First-principles data

bare Cu(111) surface, ordered monolayer of the alcohol C8H18O (R-OH → RO* + ½ H2, R = octyl), grafting density 3.64 molecules/nm², 1 per simulation cell / r²SCAN+rVV10 on rev-vdW-DF2 geometries (remark: not checked against measurements) / reaction energy per molecule (from the uncoated surface and the gas, negative if favourable): -1.05 eV / work function of the uncoated surface: 4.95 eV
bare W(110) surface, ordered monolayer of the phosphonic acid C4H11O3P (R-PO(OH)2 → RPO3H* + ½ H2, R = butyl), grafting density 3.54 molecules/nm², 1 per simulation cell / r²SCAN+rVV10 on rev-vdW-DF2 geometries (remark: not checked against measurements) / reaction energy per molecule (from the uncoated surface and the gas, negative if favourable): -3.15 eV / work function of the uncoated surface: 5.02 eV
clean Cu₂O(111) surface, ordered monolayer of the carboxylic acid C7H5F9O2 (R-COOH → RCOO* + H*, R = 1H,1H,2H,2H-perfluorohexyl, H* on a surface anion), grafting density 3.23 molecules/nm², 1 per simulation cell / optB88-vdW on rev-vdW-DF2 geometries (remark: not checked against measurements; a non-stoichiometric surface may be more stable; protons moved, so the layer isn't quite the equation's product; includes a rearrangement of the surface) / reaction energy per molecule (from the uncoated surface and the gas, negative if favourable): -2.29 eV
pristine anatase TiO₂(101), ordered monolayer of the thiol C6H6S (R-SH → RS* + H*, R = phenyl, H* on a surface anion), grafting density 2.58 molecules/nm², 1 per simulation cell / optB88-vdW on rev-vdW-DF2 geometries (remark: not checked against measurements; protons moved, so the layer isn't quite the equation's product) / reaction energy per molecule (from the uncoated surface and the gas, negative if favourable): -1.44 eV
bare (001)-oriented monoclinic WO₃ surface, ordered monolayer of the phosphonic acid C10H6F17O3P (R-PO(OH)2 → RPO3H* + H*, R = 1H,1H,2H,2H-perfluorodecyl, H* on a surface anion), grafting density 3.69 molecules/nm², 2 per simulation cell / BEEF-vdW on rev-vdW-DF2 geometries (remark: not checked against measurements; protons moved, so the layer isn't quite the equation's product) / reaction energy per molecule (from the uncoated surface and the gas, negative if favourable): -2.28 eV
bare (1̄11)-oriented monoclinic ZrO₂ surface, ordered monolayer of the thiol C6H6S (R-SH → RS* + H*, R = phenyl, H* on a surface anion), grafting density 2.25 molecules/nm², 1 per simulation cell / rev-vdW-DF2 (remark: not checked against measurements) / reaction energy per molecule (from the uncoated surface and the gas, negative if favourable): -1.90 eV / reaction energy per area (from the uncoated surface and the gas, negative if favourable): -4.3 eV/nm²
bare Ru(0001), ordered monolayer of the thiol C8H18S (R-SH → RS* + ½ H2, R = octyl), 4.54 molecules per nm², 2 per cell / optB88-vdW on rev-vdW-DF2 geometries (remark: not checked against measurements) / reaction energy per molecule (from the uncoated surface and the gas, negative if favourable): -2.92 eV
bare α-Al2O3(0001), ordered monolayer of the sulfonic acid C4H10O3S (R-SO3H → RSO3* + H*, R = butyl, H* on a surface anion), 3.41 molecules per nm², 2 per cell / BEEF-vdW on rev-vdW-DF2 geometries (remark: not checked against measurements) / reaction energy per molecule (from the uncoated surface and the gas, negative if favourable): -3.00 eV